Calculations on the etch step (*O)3SiF + H2O(g) + H2O(g) → (*O)2SiF(OH) + *OH + H2O(g) (H2O breaking the Si-O back bond, with a second H2O as the proton's relay) on α-cristobalite SiO₂(101) at a single-silanol coverage of 4.9 groups/nm² (1.63 nm² supercell) with HSE06-D3(BJ)//r2SCAN+rVV10 with a ωB97M-V cluster correction (remark: not checked against measurements) yield a total adsorption energy of the two co-adsorbed reactants (negative for exothermic adsorption) of -1.13 eV, a ΔE (separated reactants → separated products) of 0.37 eV and a reaction energy before product desorption (relative to isolated reactants) of -0.07 eV.
With rev-vdW-DF2//r2SCAN+rVV10, we obtain for the etch step (*Si)(*SiH)SiF2 + HF(g) + HF(g) → (*SiH)SiF3 + *SiH + HF(g) (HF breaking the Si-Si back bond, with a second HF as the proton's relay; once the site has reacted with 1 HF) on hydrogen-terminated silicon (110) with one Si-H bond per top-layer atom (1.25 nm² supercell) (remark: not checked against measurements) a total adsorption energy of the two co-adsorbed reactants (negative for exothermic adsorption) of -0.68 eV, a ΔE (separated reactants → separated products) of -1.81 eV, a reaction energy before product desorption (relative to isolated reactants) of -1.92 eV and an E_des of the gaseous product of 0.11 eV.
With r2SCAN+rVV10, we obtain for the etch step (*N)2(*NH)GeF + HF(g) + H2O(g) → (*N)2GeF2···*NH2 + H2O(g) (HF adding across the Ge-N back bond (to *NH), with H2O as the proton's relay; Ge in place of the reacting Si atom) on β-Si₃N₄(0001) surface with 6.0 NH₂ groups and 6.0 NH groups per nm² (1.50 nm² supercell) (remark: not checked against measurements) a total adsorption energy of the two co-adsorbed reactants (negative for exothermic adsorption) of -1.26 eV, a ΔE (separated reactants → separated products) of -0.19 eV, a reaction energy before product desorption (relative to isolated reactants) of -0.88 eV and an E_des of the gaseous product of 0.69 eV.